DFT results

formation of cyclo[CH(Si)CHCHCHCH]* and I* from cyclo[CH(SiI)CHCHCHCH]* on the Si termination of MnP-type RhSi(011) (lattice constants b < a < c) by rev-vdW-DF2 (remark: not checked against measurements) → ΔEr (each adsorbed species calculated separately) 0.35 eV
the reaction Rh(acac)(CO)2* → Rh(CH3C(O)CHC(CH2)O)(CO)2* + H* on Rh(111), acac: acetylacetonate by harmonic transition-state theory on optB88-vdW//rev-vdW-DF2 (remark: the same calculation in rev-vdW-DF2 missed its lab check on barriers) → log10 kf(200 °C) in s⁻¹ 9.6, log10 kf(300 °C) in s⁻¹ 10.2, log10 kf(400 °C) in s⁻¹ 10.6, log₁₀(k_−1/s⁻¹), reverse step, per site with θ = 1 for each reacting adsorbate, T = 300 °C 6.4, log10 of the reaction probability per incident gas molecule at 300 °C 0.0
gas-phase ion-pair formation e⁻ + MoCp(CO)(NO) → MoCp(NO)⁻ + CO⁺ + e⁻ by r2SCAN-D4//ωB97X-D3(BJ) (remark: not checked against measurements; the double hybrid and the other functionals disagree) → reaction threshold energy from thermochemistry at 0 K 14.83 eV
aqueous equilibrium [In(H2O)6]³⁺ + C6H6NO6³⁻ ⇌ [In(C6H6NO6)(H2O)3] + 3 H2O, ligand, in any protonation state: nitrilotriacetate by ωB97M-V/C-PCM//B3LYP-D4 with no outer waters (remark: the same calculation in ωB97M-V/SMD missed its lab check) → log10 of the complex formation constant at 25 °C 63.4
N_O defect in a-In-Ga-Zn-O with a cation ratio of In:Ga:Zn = 1:1:4, at an O site originally bonded to Zn at 1.91 Å, Zn at 1.95 Å, Zn at 1.96 Å, In at 2.18 Å, Fermi level at the conduction band minimum, against ½N2 and ½O2 by DD-PBE0 (remark: a learned potential made the glass; not checked against measurements, and a related check on crystals missed; a single hole may be bound too weakly; one site in one model) → E_f (q = 0) 4.96 eV
bare molybdenum(110), MoO2Cl2 adsorbed on a full inhibitor layer of 1,3-dimethylimidazol-2-ylidene (bound by IMe → C5H7N2* + ½ H2; 2.6 per nm²), 1.54 nm² cell by r2SCAN+rVV10 (remark: the inhibitors move aside, over an unknown barrier) → closest approach of the molecule's O to any surface Mo atom 2.05 Å, closest-contact distance r_min from adsorbate Mo to surface Mo 2.77 Å, precursor Mo height above the top non-hydrogen atom of the undisturbed layer -1.9 Å, net molecular charge in the adsorbed state (Bader partitioning) -1.65 e
gas-phase reaction ZnH(nPr) → ZnH2 + propene by transition-state theory on r2SCAN-D4//PBE0-D3(BJ) (remark: not checked against measurements) → log10 of the high-pressure-limit rate constant in s⁻¹ at 200 °C -4.7, log10 of the high-pressure-limit rate constant in s⁻¹ at 300 °C -1.5, log10 of the high-pressure-limit rate constant in s⁻¹ at 400 °C 0.7
BPSG with an atomic ratio B:P:Si = 3:2:14 (modeled as Si28B6P4O75), one NH3 molecule, at one cell's lowest site, centred 2.04 Å from the nearest atom of the undisturbed glass, closest contact N to B 1.61 Å, at rest by r2SCAN+rVV10 (remark: the glass is a bond-switching model) → maximum guest harmonic frequency in the frozen-host approximation 3490 cm-1, 2nd largest harmonic wavenumber of the guest species with the host immobilized 3410 cm-1, rigid-host harmonic frequency ω of guest mode 3 (in descending order of frequency) 3230 cm-1, rigid-host harmonic frequency ω of guest mode 4 (in descending order of frequency) 1650 cm-1, rigid-host harmonic frequency ω of guest mode 5 (in descending order of frequency) 1600 cm-1, rigid-host harmonic frequency ω of guest mode 6 (in descending order of frequency) 1370 cm-1
am-InGaZnO4 with a surface OH concentration of 6.9 per nm², C atom (bonded to 3 H and Zn; one of 2 alike) of intact adsorbed ZnMe2, coverage 0.86 per nm² by HSE06 ΔSCF on r2SCAN+rVV10 geometries (remark: its lab check passed, but had no case like this; one small patch, and a learned potential made the glass; the surface is metastable, as it has a lower form) → EB(C 1s) (adsorbate-free surface E_vac = 0, calibrated to one experimental line) 288.11 eV
amorphous-phase Ga2O3, O atom (neighbours Ga at 1.84 Å (which has 4 O), Ga at 1.96 Å (5 O), Ga at 2.04 Å (4 O); 2.48 Å from the defect) at an O vacancy (charge 0; the missing O was bonded to 3 Ga; nearest metals Ga at 1.4 Å, Ga at 1.6 Å, Ga at 2.1 Å, Ga at 3.0 Å and Ga at 3.4 Å) by LAK with a full core hole on r2SCAN geometries (remark: such values missed their lab check; a learned potential made the glass) → shift in the O K-edge absorption threshold with respect to the same atom without the defect -0.51 eV, O K-edge absorption centroid shift relative to the same atom without the defect -0.28 eV
the gas-phase dissociation GaH(OMe)2⁻ → Ga(OMe)2⁻ + H by ωB97M-V//ωB97X-D3(BJ) (remark: not checked against measurements) → D(0 K) 1.50 eV
TiN(001)/a-HfO2/TiN(001) MIM structure, mean line of the regular Ti atoms inside the electrode in a stack by LAK ΔSCF on r2SCAN geometries (remark: one small model of the interface; the stack has a lower, rebuilt form) → binding energy of the titanium 2p3/2 core level from the Fermi energy, calibrated using one experimental line 455.05 eV
NH2/NH-terminated β-Si3N4(0001) (6.0 NH2 nm⁻², 6.0 NH nm⁻²), band of the Mo-N stretch of N bonded to Mo and Si (mixed with the twist of NH2 bonded to two Si; one mode per cell) at the reacting site after the step N-H* + MoCl5 → N-MoCl4* + HCl, 1.5 nm² cell by r2SCAN+rVV10 (remark: not checked against measurements; the product may have lower forms) → per-cell infrared absorption intensity for light polarized normal to the surface 140 km/mol
gas-phase DEA reaction IrH2 + e⁻ → IrH + H⁻ by CCSD(T)//ωB97X-D3(BJ) (remark: not checked against measurements) → reaction threshold energy from thermochemistry at 0 K 2.38 eV
GaAs in F-43m, under a constant hydrostatic pressure of 8 GPa, in shear on (111) along [11-2], other stresses relaxed, stress and strain counted from the hydrostatic state by DFT-PBEsol (remark: not checked against measurements) → theoretical shear strength at the first true-stress peak 4.15 GPa, shear strain (engineering) at peak stress 21 %
amorphous In-Ga-Zn oxide (In:Ga:Zn = 1:2:1), Ga atom (neighbours O at 1.84, 1.86, 1.90, 1.97 and 2.24 Å; nearest metal Zn at 2.95 Å; 4.84 Å from the defect) at an O vacancy (charge +1; the missing O was bonded to 2 Ga and 1 Zn; nearest metals Ga at 1.7 Å, Zn at 2.0 Å, Ga at 2.6 Å, Zn at 3.4 Å and Ga at 3.5 Å) by DFT (r2SCAN) (remark: not checked against measurements; a learned potential made the glass; this method's Ga and In couplings were 30 to 70% too small in two measured radicals; the isotropic part lacks core polarization; this form is never the stable one in HSE06) → ⁶⁹Ga Fermi-contact hyperfine constant 96.0 MHz, ⁶⁹Ga principal HFCC (smallest in magnitude) 93.0 MHz, intermediate-magnitude principal value of the ⁶⁹Ga hyperfine tensor 93.0 MHz, ⁶⁹Ga hyperfine principal value (largest in magnitude) 102 MHz
an O vacancy holding two H in amorphous In-Zn oxide (In:Zn = 1:5), mean over sites by HISS (remark: a learned potential made the glass; not checked against measurements) → (+2/0) CTL below the CBM -0.14 eV, trap depth below EC of the (+2/0) level, after any downhill migration hop in each charge state -0.16 eV
gaseous TaF5(C2H4), name: (ethylene)pentafluorotantalum by ωB97M-V//ωB97X-D3(BJ) (remark: not checked against measurements; DFT may falsely share the charge between the ion's pieces) → AIE (cation is a loosely bound fragment complex) 10.17 eV
gaseous BCl2, name: boron dichloride by ωB97X-D3(BJ) → zero-point energy 0.124 eV
Sr/Sn co-doped zinc-blende GaN (25% Sr and 25% Sn, as fractions of cation sites), stress-free, one quasi-random Ga24Sr12Sn12N48 cell by r2SCAN+rVV10 → volume per cation site 28.76 Å³
monoclinic HfO2, H interstitial (H_i), net spin 1 μB at charge 0 and 0 μB at charge -1 by hybrid DFT (HSE06) (remark: one charge is never the lowest (negative U); such barriers missed their lab check, and real ones can be far lower) → electron capture barrier Eb (classical, CCD, initial charge state q = 0) 0.20 eV, Marcus electron-capture barrier, q = 0 0.20 eV
monoclinic (P21/c) HfO2 with Al on 12.5% and Ge on 6.25% of cation sites and compensating vacancies on 3.12% of O sites, stress-free, one quasi-random Hf26Al4Ge2O62 cell by r2SCAN+rVV10 → average Bader charge of Al 2.59 e, average Bader charge of Hf 2.72 e, average Bader charge of Ge 2.51 e, average Bader charge of O -1.39 e
gaseous YF, name: yttrium monofluoride by ωB97M-V//ωB97X-D3(BJ) → contribution of yttrium 5s atomic orbitals to the molecular orbital that loses an electron on vertical ionization 88 %, contribution of yttrium 4d atomic orbitals to the molecular orbital that loses an electron on vertical ionization 6 %, portion of the vertically ionised orbital falling outside the shells occupied in the free atoms 5 %, √⟨r²⟩ of the orbital emptied upon vertical ionization 2.1 Å
dissociative attachment process e + CHCl → Cl + CH⁻ in the gas phase by CCSD(T)//ωB97X-D3(BJ) (remark: not checked against measurements; a ground state's spin is unsure; spin-contaminated) → reaction threshold energy from thermochemistry at 0 K 2.75 eV